[r2SCAN+rVV10] LiNb₂Po₄OCl₁₀ in P1: number of electrons in occupied 3p states per Cl atom = 5.4, centre of gravity of the occupied Cl 3p states with respect to the Fermi energy = -3.88 eV
[r2SCAN] Lu3Y13O24 in C2: number of electrons in occupied 5d states per Lu atom = 1.2, occupied Lu 5d band centre relative to the VBM = -2.11 eV, number of electrons in occupied 4f states per Lu atom = 14, occupied Lu 4f band centre relative to the VBM = -1.37 eV, number of electrons in occupied 4d states per Y atom = 1.2, occupied Y 4d band centre relative to the VBM = -2.11 eV
[r2SCAN] intermetallic Sc₃CoGa₅ in Amm2: number of electrons in occupied 4p states per Ga atom = 2.4, centre of gravity of the occupied Ga 4p states with respect to the Fermi energy = -3.15 eV
[r2SCAN] intermetallic VFe₄Pd₁₅ in P4/mmm: number of electrons in occupied 3d states per V atom = 3.6, centre of gravity of the occupied V 3d states with respect to the Fermi energy = -1.88 eV, number of electrons in occupied 3d states per Fe atom = 6.3, centre of gravity of the occupied Fe 3d states with respect to the Fermi energy = -4.13 eV, number of electrons in occupied 4d states per Pd atom = 9.3, centre of gravity of the occupied Pd 4d states with respect to the Fermi energy = -2.99 eV
[r2SCAN] Ti₂(PO₄)₂(SO₄) in Cc: number of electrons in occupied 2p states per O atom = 4.9, occupied O 2p band centre relative to the VBM = -3.01 eV
[r2SCAN+rVV10] francium thallium bismuth chloride Fr₂TlBiCl₆ in P2₁/c: number of electrons in occupied 6s states per Tl atom = 1.9, occupied Tl 6s band centre relative to the VBM = -3.75 eV, number of electrons in occupied 6p states per Tl atom = 0.8, number of electrons in occupied 6s states per Bi atom = 2.0, occupied Bi 6s band centre relative to the VBM = -9.87 eV, number of electrons in occupied 6p states per Bi atom = 1.9
[r2SCAN] lithium lanthanum europium sulfide LiLaEuS₃ in C2/m: number of electrons in occupied 5d states per La atom = 1.8, number of electrons in occupied 4f states per La atom = 0.2, centre of gravity of the occupied La 4f states with respect to the Fermi energy = -3.15 eV, number of electrons in occupied 5d states per Eu atom = 1.3, number of electrons in occupied 4f states per Eu atom = 6.8, centre of gravity of the occupied Eu 4f states with respect to the Fermi energy = -0.13 eV
[r2SCAN] Y₂RuGeSi in C2/m: number of electrons in occupied 4p states per Ge atom = 3.0, centre of gravity of the occupied Ge 4p states with respect to the Fermi energy = -2.60 eV, number of electrons in occupied 3p states per Si atom = 2.8, centre of gravity of the occupied Si 3p states with respect to the Fermi energy = -3.35 eV
[r2SCAN+rVV10] gadolinium cobalt antimonide Gd₅CoSb₂ in Pnma: number of electrons in occupied 5s states per Sb atom = 1.5, centre of gravity of the occupied Sb 5s states with respect to the Fermi energy = -9.82 eV, number of electrons in occupied 5p states per Sb atom = 3.8, centre of gravity of the occupied Sb 5p states with respect to the Fermi energy = -3.02 eV
[r2SCAN] BaRhAgSn2 in I-4m2: number of electrons in occupied 5p states per Ba atom = 6.0, centre of gravity of the occupied Ba 5p states with respect to the Fermi energy = -13.65 eV, number of electrons in occupied 4d states per Rh atom = 8.6, centre of gravity of the occupied Rh 4d states with respect to the Fermi energy = -1.90 eV, number of electrons in occupied 4d states per Ag atom = 9.8, centre of gravity of the occupied Ag 4d states with respect to the Fermi energy = -5.35 eV
[r2SCAN] intermetallic LaMg₂Pd₄Al in R-3m: number of electrons in occupied 5d states per La atom = 2.1, centre of gravity of the occupied La 5d states with respect to the Fermi energy = -1.86 eV, number of electrons in occupied 4f states per La atom = 0.2, centre of gravity of the occupied La 4f states with respect to the Fermi energy = -1.78 eV, number of electrons in occupied 4d states per Pd atom = 9.5, centre of gravity of the occupied Pd 4d states with respect to the Fermi energy = -3.33 eV
[r2SCAN] intermetallic CaLaNiZn in Amm2: number of electrons in occupied 5d states per La atom = 2.6, centre of gravity of the occupied La 5d states with respect to the Fermi energy = -1.67 eV, number of electrons in occupied 4f states per La atom = 0.2, centre of gravity of the occupied La 4f states with respect to the Fermi energy = -1.29 eV, number of electrons in occupied 3d states per Ni atom = 8.9, centre of gravity of the occupied Ni 3d states with respect to the Fermi energy = -1.74 eV
[r2SCAN] intermetallic LaRh₂Ga₂ in P4/nmm: number of electrons in occupied 5d states per La atom = 1.9, centre of gravity of the occupied La 5d states with respect to the Fermi energy = -2.76 eV, number of electrons in occupied 4f states per La atom = 0.2, centre of gravity of the occupied La 4f states with respect to the Fermi energy = -1.87 eV, number of electrons in occupied 4d states per Rh atom = 8.4, centre of gravity of the occupied Rh 4d states with respect to the Fermi energy = -2.49 eV
[r2SCAN] Y₂Cr₄Ge₃C₃ in C2/c: number of electrons in occupied 4d states per Y atom = 2.1, number of electrons in occupied 3d states per Cr atom = 5.0, centre of gravity of the occupied Cr 3d states with respect to the Fermi energy = -2.55 eV, number of electrons in occupied 4s states per Ge atom = 1.4, centre of gravity of the occupied Ge 4s states with respect to the Fermi energy = -9.07 eV, number of electrons in occupied 4p states per Ge atom = 2.9
[r2SCAN] Gd₂Re₂Si₂B in C2/m: number of electrons in occupied 3p states per Si atom = 2.9, centre of gravity of the occupied Si 3p states with respect to the Fermi energy = -3.51 eV, number of electrons in occupied 2p states per B atom = 2.4, centre of gravity of the occupied B 2p states with respect to the Fermi energy = -2.79 eV
[r2SCAN+rVV10] CeSbOS2 in P21/m: number of electrons in occupied 5d states per Ce atom = 1.3, centre of gravity of the occupied Ce 5d states with respect to the Fermi energy = -4.59 eV, number of electrons in occupied 4f states per Ce atom = 1.1, centre of gravity of the occupied Ce 4f states with respect to the Fermi energy = -0.84 eV, number of electrons in occupied 5s states per Sb atom = 1.8, centre of gravity of the occupied Sb 5s states with respect to the Fermi energy = -9.63 eV
[r2SCAN+rVV10] C₁₆H₁₆BrNO₂ in P-1: number of electrons in occupied 2p states per N atom = 3.4, occupied N 2p band centre relative to the VBM = -4.17 eV, number of electrons in occupied 4p states per Br atom = 5.1, occupied Br 4p band centre relative to the VBM = -2.51 eV
[r2SCAN] SrCaZnP2 in Cmc21: number of electrons in occupied 3d states per Zn atom = 10, occupied Zn 3d band centre relative to the VBM = -7.38 eV, number of electrons in occupied 3p states per P atom = 4.9, occupied P 3p band centre relative to the VBM = -2.01 eV
[r2SCAN+U] Ag2NiScF7 in Imm2: number of electrons in occupied 2p states per F atom = 5.7, occupied F 2p band centre relative to the VBM = -4.12 eV
[r2SCAN] intermetallic Y₄Co₄In in C2/m: number of electrons in occupied 4d states per Y atom = 2.1, centre of gravity of the occupied Y 4d states with respect to the Fermi energy = -1.85 eV, number of electrons in occupied 3d states per Co atom = 7.9, centre of gravity of the occupied Co 3d states with respect to the Fermi energy = -1.98 eV, number of electrons in occupied 5s states per In atom = 1.2, centre of gravity of the occupied In 5s states with respect to the Fermi energy = -6.16 eV
[r2SCAN] intermetallic SrAg₃In₆ in P2₁/m: number of electrons in occupied 4d states per Ag atom = 9.8, centre of gravity of the occupied Ag 4d states with respect to the Fermi energy = -5.16 eV, number of electrons in occupied 5s states per In atom = 1.3, centre of gravity of the occupied In 5s states with respect to the Fermi energy = -5.36 eV, number of electrons in occupied 5p states per In atom = 2.2, centre of gravity of the occupied In 5p states with respect to the Fermi energy = -3.02 eV
[r2SCAN] barium mercury zinc fluoride BaHgZnF₆ in P312: number of electrons in occupied 2p states per F atom = 5.8, occupied F 2p band centre relative to the VBM = -2.24 eV
[r2SCAN] titanium molybdenum gallium carbide TiMoGaC in P6₃mc: number of electrons in occupied 3d states per Ti atom = 2.9, centre of gravity of the occupied Ti 3d states with respect to the Fermi energy = -2.78 eV, number of electrons in occupied 4d states per Mo atom = 5.1, centre of gravity of the occupied Mo 4d states with respect to the Fermi energy = -3.32 eV, number of electrons in occupied 4s states per Ga atom = 1.2, centre of gravity of the occupied Ga 4s states with respect to the Fermi energy = -6.50 eV
[r2SCAN+U] BiNiAtO₆ in P-31c: number of electrons in occupied 6p states per At atom = 1.6, occupied At 6p band centre relative to the VBM = -6.38 eV, number of electrons in occupied 2p states per O atom = 4.9, occupied O 2p band centre relative to the VBM = -3.14 eV